First-principles data

We ran r²SCAN+U shifted to the HSE06 gap on CdMn(CO$_3$)$_2$ (R$\bar{3}$, no. 148) and found that its optical absorption edge at 1 μm⁻¹ (direct transitions only) is 4.97 eV, its computed absorption threshold measured from the band-gap energy is 0.47 eV, its optical absorption edge at 10 μm⁻¹ (direct transitions only) is 5.98 eV, its direct absorption coefficient at 589 nm is 0.00 per μm and its maximum theoretical PV efficiency for a 0.5-micrometer-thick absorber (direct absorption only) is 0.0 %. We ran r²SCAN+U shifted to the HSE06 gap on CdMn$_2$(P$_2$O$_7$)$_2$ (P$\bar{1}$, no. 2) and found that its n(589 nm) at 44° from c is 1.70, its refractive index at 589 nm in a direction 56° from the b axis is 1.77 and its real part of the refractive index at 589 nm with the electric field 46° off the a axis is 1.87.